Calculated properties

## Ti solute at the Σ5(210)[001] STGB in fcc Cu, most stable site, one solute atom per 0.86 nm²
r2SCAN results
r_min(Ti–Cu) measured from the solute: 2.50 Å
Q_Bader(Ti solute): 1.43 e
site volume of the Ti solute from Voronoi tessellation: 13.9 Å3

## Ti substituting for Cu at the (211) twin boundary in θ-CuAl2, most stable site, one solute atom per 0.74 nm²
r2SCAN results
remark: a lower, rearranged form isn't counted
r_min(Ti–Cu) measured from the solute: 2.43 Å
r_min(Ti–Al) measured from the solute: 2.54 Å
site volume of the Ti solute from Voronoi tessellation: 13.9 Å3